GaCu3S4 [I-42m, tetragonal] by r2SCAN+rVV10 → average volume per atom 18 Å^3/atom